Rb₂Tl₂HgBr₆ (rubidium thallium mercury bromide) in C2/m; HSE06; theoretical smallest direct gap: 2.76 eV; theoretical fundamental gap including spin–orbit effects: 2.70 eV; theoretical smallest same-k valence-to-conduction gap with SOC: 2.70 eV